DFT results

In3PAs2 (space group P21), neutral In vacancy (site 2 of 3), 24-atom cell, from the pure elements by PET-OMat-S+D3(BJ) (machine-learned potential) -> formation energy E_f 3.6 eV
B2 ScPt(110), 9.2 Å thick by DFT (r2SCAN) -> nearest-neighbor distance averaged over all atoms 2.749 Å, separation of the film's two opposite outermost atomic planes 6.997 Å, shortest interatomic contact 2.671 Å